Calculated properties

At the PBEsol level, CoMg₄Ni [C222] shows a mean Co–neighbor distance (10 nearest neighbors) of 2.628 Å.